Formula; Space group; Case; Theory; Neutral vacancy formation energy E_f for the highest-electronegativity element [eV]; M_tot(with vacancy) − M_tot(pristine) [Bohr magnetons]
Au2Pt7; P-31m, no. 162; neutral Au vacancy (V_Au); r2SCAN+rVV10; 0.72; 0.00